Simulation summary

At the transition-state theory on ωB97M(2)//PBE0-D3(BJ) level, the gas-phase reaction CrCp2 + H2O → CrCp(OH) + CpH (remark: not checked against measurements; a ground state's spin is unsure; the products need a change of spin; the barrier from the reactants' complex may be much higher) shows a log10(k′/s⁻¹), with k′ the pseudo-first-order rate constant at 100 Pa co-reactant and 200 °C of -14.8, a log10(k′/s⁻¹), with k′ the pseudo-first-order rate constant at 100 Pa co-reactant and 300 °C of -11.7 and a log10(k′/s⁻¹), with k′ the pseudo-first-order rate constant at 100 Pa co-reactant and 400 °C of -9.6.

At the transition-state theory on r²SCAN-D4//PBE0-D3(BJ) level, the gas-phase reaction InH3 + H2O → InH2(OH) + H2 (remark: not checked against measurements; the barrier from the reactants' complex may be much higher) shows a log10(k′/s⁻¹), with k′ the pseudo-first-order rate constant at 100 Pa co-reactant and 200 °C of 0.4, a log10(k′/s⁻¹), with k′ the pseudo-first-order rate constant at 100 Pa co-reactant and 300 °C of 1.0 and a log10(k′/s⁻¹), with k′ the pseudo-first-order rate constant at 100 Pa co-reactant and 400 °C of 1.4.

According to transition-state theory on ωB97M-V//PBE0-D3(BJ), the gas-phase reaction WO2Cl2 + H2 → WO2HCl + HCl (remark: not checked against measurements) has a log10(k′/s⁻¹), with k′ the pseudo-first-order rate constant at 100 Pa co-reactant and 200 °C of -12.3, a log10(k′/s⁻¹), with k′ the pseudo-first-order rate constant at 100 Pa co-reactant and 300 °C of -9.5 and a log10(k′/s⁻¹), with k′ the pseudo-first-order rate constant at 100 Pa co-reactant and 400 °C of -7.5.

According to transition-state theory on ωB97M(2)//PBE0-D3(BJ), the gas-phase reaction SiMe3(NEt2) + HF → SiMe2F(NEt2) + CH4 (remark: not checked against measurements; the barrier from the reactants' complex may be much higher) has a log10(k′/s⁻¹), with k′ the pseudo-first-order rate constant at 100 Pa co-reactant and 200 °C of -13.3, a log10(k′/s⁻¹), with k′ the pseudo-first-order rate constant at 100 Pa co-reactant and 300 °C of -10.6 and a log10(k′/s⁻¹), with k′ the pseudo-first-order rate constant at 100 Pa co-reactant and 400 °C of -8.7.

According to transition-state theory on ωB97M(2)//PBE0-D3(BJ), the gas-phase reaction Si5H12 + H2O → Si(SiH3)3(OH) + SiH4 (remark: not checked against measurements; the barrier from the reactants' complex may be much higher) has a log10(k′/s⁻¹), with k′ the pseudo-first-order rate constant at 100 Pa co-reactant and 200 °C of -17.4, a log10(k′/s⁻¹), with k′ the pseudo-first-order rate constant at 100 Pa co-reactant and 300 °C of -13.6 and a log10(k′/s⁻¹), with k′ the pseudo-first-order rate constant at 100 Pa co-reactant and 400 °C of -11.0.

At the transition-state theory on CCSD(T)//PBE0-D3(BJ) level, the gas-phase reaction SiCl4 + HF → SiFCl3 + HCl (remark: not checked against measurements; the barrier from the reactants' complex may be much higher) shows a log10(k′/s⁻¹), with k′ the pseudo-first-order rate constant at 100 Pa co-reactant and 200 °C of -11.2, a log10(k′/s⁻¹), with k′ the pseudo-first-order rate constant at 100 Pa co-reactant and 300 °C of -8.6 and a log10(k′/s⁻¹), with k′ the pseudo-first-order rate constant at 100 Pa co-reactant and 400 °C of -6.8.

According to transition-state theory on r²SCAN-D4//PBE0-D3(BJ), the gas-phase reaction Sb(NMe2)3 + H2O → Sb(NMe2)2(OH) + HNMe2 (remark: not checked against measurements; the barrier from the reactants' complex may be much higher) has a log10(k′/s⁻¹), with k′ the pseudo-first-order rate constant at 100 Pa co-reactant and 200 °C of 1.4, a log10(k′/s⁻¹), with k′ the pseudo-first-order rate constant at 100 Pa co-reactant and 300 °C of 1.6 and a log10(k′/s⁻¹), with k′ the pseudo-first-order rate constant at 100 Pa co-reactant and 400 °C of 1.7.

At the transition-state theory on PBE0-D3(BJ) level, the gas-phase reaction In(NEtMe)3 + H2O → In(NEtMe)2(OH) + HNEtMe (remark: not checked against measurements; the saddle lies below the separated products; the reactants first form a complex; the barrier from the reactants' complex may be much higher) shows a log10(k′/s⁻¹), with k′ the pseudo-first-order rate constant at 100 Pa co-reactant and 300 °C of 6.5 and a log10(k′/s⁻¹), with k′ the pseudo-first-order rate constant at 100 Pa co-reactant and 400 °C of 5.8.

At the transition-state theory on r²SCAN-D4//PBE0-D3(BJ) level, the gas-phase reaction Ir(MeCp)(chd) + H2 → IrH(chd) + MeCpH (chd: 1,3-cyclohexadiene) (remark: not checked against measurements; the saddle lies below the separated products; oxidative addition wasn't searched) shows a log10(k′/s⁻¹), with k′ the pseudo-first-order rate constant at 100 Pa co-reactant and 200 °C of -15.2, a log10(k′/s⁻¹), with k′ the pseudo-first-order rate constant at 100 Pa co-reactant and 300 °C of -10.7 and a log10(k′/s⁻¹), with k′ the pseudo-first-order rate constant at 100 Pa co-reactant and 400 °C of -7.5.

According to transition-state theory on PBE0-D3(BJ), the gas-phase reaction Mg(Me-amd)2 + H2O → Mg(OH)(Me-amd) + HMe-amd (Me-amd: N,N'-dimethylacetamidinato) (remark: not checked against measurements; the saddle lies below the separated products; the reactants first form a complex; the barrier from the reactants' complex may be much higher) has a log10(k′/s⁻¹), with k′ the pseudo-first-order rate constant at 100 Pa co-reactant and 200 °C of 3.5, a log10(k′/s⁻¹), with k′ the pseudo-first-order rate constant at 100 Pa co-reactant and 300 °C of 4.5 and a log10(k′/s⁻¹), with k′ the pseudo-first-order rate constant at 100 Pa co-reactant and 400 °C of 5.3.

At the transition-state theory on CCSD(T)//PBE0-D3(BJ) level, the gas-phase reaction AuMe3(PMe3) + HF → AuMe2F(PMe3) + CH4 (remark: not checked against measurements; the barrier from the reactants' complex may be much higher) shows a log10(k′/s⁻¹), with k′ the pseudo-first-order rate constant at 100 Pa co-reactant and 200 °C of -5.4, a log10(k′/s⁻¹), with k′ the pseudo-first-order rate constant at 100 Pa co-reactant and 300 °C of -4.0 and a log10(k′/s⁻¹), with k′ the pseudo-first-order rate constant at 100 Pa co-reactant and 400 °C of -3.0.

According to transition-state theory on r²SCAN-D4//PBE0-D3(BJ), the gas-phase reaction Ir(thd)(C2H4)2 + H2 → IrH(C2H4)2 + Hthd (thd: 2,2,6,6-tetramethyl-3,5-heptanedionato) (remark: not checked against measurements; the saddle lies below the separated products; oxidative addition wasn't searched) has a log10(k′/s⁻¹), with k′ the pseudo-first-order rate constant at 100 Pa co-reactant and 200 °C of -7.9, a log10(k′/s⁻¹), with k′ the pseudo-first-order rate constant at 100 Pa co-reactant and 300 °C of -5.7 and a log10(k′/s⁻¹), with k′ the pseudo-first-order rate constant at 100 Pa co-reactant and 400 °C of -4.2.

According to transition-state theory on r²SCAN-D4//PBE0-D3(BJ), the gas-phase reaction Al(iBu)3 + NH3 → Al(iBu)2(NH2) + isobutane (remark: not checked against measurements; the barrier from the reactants' complex may be much higher) has a log10(k′/s⁻¹), with k′ the pseudo-first-order rate constant at 100 Pa co-reactant and 200 °C of 2.3, a log10(k′/s⁻¹), with k′ the pseudo-first-order rate constant at 100 Pa co-reactant and 300 °C of 2.4 and a log10(k′/s⁻¹), with k′ the pseudo-first-order rate constant at 100 Pa co-reactant and 400 °C of 2.4.

According to transition-state theory on CCSD(T)//PBE0-D3(BJ), the gas-phase reaction Rh(C5Me5)(CO)2 + NH3 → Rh(NH2)(CO)2 + C5Me5H (remark: not checked against measurements; the saddle lies below the separated products; the barrier from the reactants' complex may be much higher) has a log10(k′/s⁻¹), with k′ the pseudo-first-order rate constant at 100 Pa co-reactant and 200 °C of -14.8, a log10(k′/s⁻¹), with k′ the pseudo-first-order rate constant at 100 Pa co-reactant and 300 °C of -11.9 and a log10(k′/s⁻¹), with k′ the pseudo-first-order rate constant at 100 Pa co-reactant and 400 °C of -9.8.

At the transition-state theory on PBE0-D3(BJ) level, the gas-phase reaction SiEt4 + HF → SiEt3F + C2H6 (remark: not checked against measurements; the barrier from the reactants' complex may be much higher) shows a log10(k′/s⁻¹), with k′ the pseudo-first-order rate constant at 100 Pa co-reactant and 200 °C of -12.9, a log10(k′/s⁻¹), with k′ the pseudo-first-order rate constant at 100 Pa co-reactant and 300 °C of -10.1 and a log10(k′/s⁻¹), with k′ the pseudo-first-order rate constant at 100 Pa co-reactant and 400 °C of -8.2.

According to transition-state theory on PBE0-D3(BJ), the gas-phase reaction VBr4 + H2O → VBr3(OH) + HBr (remark: not checked against measurements; the barrier from the reactants' complex may be much higher) has a log10(k′/s⁻¹), with k′ the pseudo-first-order rate constant at 100 Pa co-reactant and 200 °C of -1.3, a log10(k′/s⁻¹), with k′ the pseudo-first-order rate constant at 100 Pa co-reactant and 300 °C of -0.5 and a log10(k′/s⁻¹), with k′ the pseudo-first-order rate constant at 100 Pa co-reactant and 400 °C of 0.0.